## CH$_{3}$CH$_{2}$C* dissociation to CH$_{3}$CHC* + H* on the CoSi(100) surface exposing both Co and Si
r2SCAN+rVV10//rev-vdW-DF2 results
remark: the same calculation in rev-vdW-DF2 missed its lab check; the slab's lower magnetic state isn't used
activation energy from the adsorbed reactant: 0.77 eV

## SiH$_{3}$N(C(CH$_{3}$)(NCH$_{3}$))(CH$_{3}$)* → Me-amd* + SiH$_{3}$* on the Ru(10$\bar{1}$5) surface, Me-amd: N,N'-dimethylacetamidinate
r2SCAN+rVV10//rev-vdW-DF2 results
remark: the same calculation in rev-vdW-DF2 missed its lab check; it probably has a faster way to split; further bonds break past the saddle
activation energy from the adsorbed reactant: 0.98 eV
apparent activation energy relative to the gas-phase reactant: -4.29 eV

## CH$_{3}$CH$_{2}$CH$_{2}$CH$_{3}$* → CH$_{3}$CH$_{2}$CH$_{2}$CH$_{2}$* + H* on Rh(111)
r2SCAN+rVV10//rev-vdW-DF2 results
remark: the same calculation in rev-vdW-DF2 missed its lab check; the slab's lower magnetic state isn't used
activation energy from the adsorbed reactant: 0.62 eV
apparent activation energy relative to the gas-phase reactant: -0.13 eV

## NH$_{2}$* → NH* + H* on Si-terminated TiSi(210) (b < c < a)
optB88-vdW//rev-vdW-DF2 results
remark: the same calculation in rev-vdW-DF2 missed its lab check
activation energy from the adsorbed reactant: 0.89 eV

## the reaction MoH2* → MoH* + H* on Mo(321)
r2SCAN+rVV10//rev-vdW-DF2 results
remark: the same calculation in rev-vdW-DF2 missed its lab check
activation energy from the adsorbed reactant: 0.21 eV

## the reaction N2* → 2 N* on Al/Rh-terminated RhAl(110)
r2SCAN+rVV10//rev-vdW-DF2 results
remark: the same calculation in rev-vdW-DF2 missed its lab check; a much lower path may exist
activation energy from the adsorbed reactant: 3.31 eV
apparent activation energy relative to the gas-phase reactant: 2.67 eV

## the reaction CH3CH(CH2)CH3* → CH3C(CH2)CH3* + H* on Al-terminated RuAl(100)
rev-vdW-DF2 results
remark: this method missed its lab check
activation energy from the adsorbed reactant: 0.93 eV

## bond cleavage in HCN* yielding CN* + H* on ε-TaN(10$\bar{1}$1) terminated by N atoms
optB88-vdW//rev-vdW-DF2 results
remark: the same calculation in rev-vdW-DF2 missed its lab check
activation energy from the adsorbed reactant: 1.03 eV
apparent activation energy relative to the gas-phase reactant: -2.21 eV

## *Si$_{3}$H$_{8}$ → *SiH$_{3}$SiH$_{2}$ + *SiH$_{3}$ on the Si-terminated (110) facet of Mo$_{3}$Si
RPBE//rev-vdW-DF2 results
remark: an earlier saddle may be higher; it probably has a faster way to split
activation energy from the adsorbed reactant: 0.39 eV
apparent activation energy relative to the gas-phase reactant: -0.56 eV

## BO* → B* + O* on Ni/Si-terminated NiSi(111)
r2SCAN+rVV10//rev-vdW-DF2 results
remark: the same calculation in rev-vdW-DF2 missed its lab check; the barrier may be too low, as DFT didn't follow the whole path
activation energy from the adsorbed reactant: 1.43 eV

## splitting of chemisorbed CH$_{4}$ into adsorbed CH$_{3}$ and a hydrogen adatom on Si-terminated NbSi$_{2}$(10$\bar{1}$2)
optB88-vdW//rev-vdW-DF2 results
remark: the same calculation in rev-vdW-DF2 missed its lab check; the surface itself rearranges
activation energy from the adsorbed reactant: 1.18 eV
apparent activation energy relative to the gas-phase reactant: 1.00 eV

## splitting of chemisorbed AlH(CH$_{3}$)Cl into adsorbed Al(CH$_{3}$)Cl and a hydrogen adatom on Al-terminated Al$_{3}$Ta(110)
r2SCAN+rVV10//rev-vdW-DF2 results
remark: the same calculation in rev-vdW-DF2 missed its lab check; the top lies below the separated reactants or products
activation energy from the adsorbed reactant: 0.51 eV
apparent activation energy relative to the gas-phase reactant: -1.70 eV

## reaction Al(iPr-amd)(C2H5)* → Al(iPr-amd)* + C2H5* on Al/Ni-terminated NiAl(110), iPr-amd: N,N'-diisopropylacetamidinate
optB88-vdW//rev-vdW-DF2 results
remark: the same calculation in rev-vdW-DF2 missed its lab check
activation energy from the adsorbed reactant: 0.70 eV

## RhH(PF$_{3}$)$_{4}$* → RhH(PF$_{3}$)$_{3}$* + PF$_{3}$* on Si-terminated RhSi(011) (MnP type, lattice parameters b < a < c)
r2SCAN+rVV10//rev-vdW-DF2 results
remark: the same calculation in rev-vdW-DF2 missed its lab check
activation energy from the adsorbed reactant: 0.43 eV
apparent activation energy relative to the gas-phase reactant: -0.36 eV

## SiCl$_{3}$N(CH$_{3}$)$_{2}$* dissociation to SiCl$_{2}$N(CH$_{3}$)$_{2}$* + Cl* over the Ru/Si-terminated CsCl-type RuSi(110) slab
r2SCAN+rVV10//rev-vdW-DF2 results
remark: the same calculation in rev-vdW-DF2 missed its lab check
activation energy from the adsorbed reactant: 0.98 eV
apparent activation energy relative to the gas-phase reactant: 0.08 eV

## CCC_ads → C2_ads + C$_{ads}$ on Ni$_{2}$Si(100) (δ phase, Ni surface termination, Miller indices for b < a < c)
optB88-vdW//rev-vdW-DF2 results
remark: the same calculation in rev-vdW-DF2 missed its lab check; the surface itself rearranges
activation energy from the adsorbed reactant: 1.48 eV

## formation of SiH$_{2}$I* and an adsorbed hydrogen atom from SiH$_{3}$I* on silicon-terminated C49-type TiSi$_{2}$(021) (Miller indices for a < c < b)
r2SCAN+rVV10//rev-vdW-DF2 results
remark: the same calculation in rev-vdW-DF2 missed its lab check; it probably has a faster way to split; further bonds break past the saddle
activation energy from the adsorbed reactant: 0.00 eV
apparent activation energy relative to the gas-phase reactant: -0.37 eV

## loss of one Br atom from adsorbed MoOBr$_{4}$ to the surface, forming MoOBr$_{3}$* and Br*, on Si-terminated MoSi$_{2}$(112) in the tetragonal phase
optB88-vdW//rev-vdW-DF2 results
remark: the same calculation in rev-vdW-DF2 missed its lab check; the surface itself rearranges; further bonds break past the saddle
activation energy from the adsorbed reactant: 0.21 eV

## the reaction CH2CH* → CH2* + CH* on W(110)
optB88-vdW//rev-vdW-DF2 results
remark: the same calculation in rev-vdW-DF2 missed its lab check
activation energy from the adsorbed reactant: 0.84 eV

## reaction Ir(CO)* → Ir* + CO* on Ir(111) precovered with 5.8 CO per nm², lateral cell area: 1.03 nm²
r2SCAN+rVV10//rev-vdW-DF2 results
remark: the same calculation in rev-vdW-DF2 missed its lab check on clean surfaces' barriers
activation energy from the adsorbed reactant: 0.81 eV
E$_{TS}$(covered) − E$_{TS}$(clean), both relative to the gas phase: 0.58 eV

## the reaction CHC(C)C* → CCC* + CH* on Ni(111)
RPBE//rev-vdW-DF2 results
activation energy from the adsorbed reactant: 0.59 eV

## step with initial state cyclo[C(CHC)CHCHCHCH]* and final state CHCHC(CHC)CHCH* on Co (0001)
optB88-vdW//rev-vdW-DF2 results
remark: the same calculation in rev-vdW-DF2 missed its lab check
activation energy from the adsorbed reactant: 0.94 eV

## MoO$_{2}$(NH)Br* → MoO$_{2}$(HBr)N* on the Mo/N-terminated β-Mo$_{2}$N(001) surface
RPBE//rev-vdW-DF2 results
remark: the program warned about an electronic state; a reactant or product has no intact minimum
activation energy from the adsorbed reactant: 2.10 eV

## acetylacetonate-loss step Al(C5H7O2)Cl2* → AlCl2* + C5H7O2* on IrAl(110) (mixed Al/Ir termination), acac: acetylacetonate
optB88-vdW//rev-vdW-DF2 results
remark: the same calculation in rev-vdW-DF2 missed its lab check
activation energy from the adsorbed reactant: 1.01 eV
apparent activation energy relative to the gas-phase reactant: -0.78 eV

## SiH$_{2}$Cl* → SiHCl* + H* on Cu(111)
optB88-vdW//rev-vdW-DF2 results
remark: the same calculation in rev-vdW-DF2 missed its lab check
activation energy from the adsorbed reactant: 0.34 eV

## CHNH$_{2}$* → CHNH* + H* on Pt(111)
rev-vdW-DF2 results
remark: this method missed its lab check
activation energy from the adsorbed reactant: 0.97 eV